Simulation summary

Task: estimate the r²SCAN+rVV10 result for the reaction Ru(tmm)(CO)3 → Ru(tmm)(CO)2* + CO* (Ru(tmm)(CO)3 = tricarbonyl(trimethylenemethane)ruthenium) at a full inhibitor layer of aniline (bound by aniline → C6H6N* + ½ H2; 3.7 per nm²), less one molecule per cell, on bare (110) face of copper (surface cell area 1.08 nm²) (remark: the inhibitors move aside, over an unknown barrier).
Answer: reacting Ru-C distance at the transition state 2.70 Å, reacting Ru-Cu distance at the transition state 2.58 Å and reacting C-Cu distance at the transition state 1.83 Å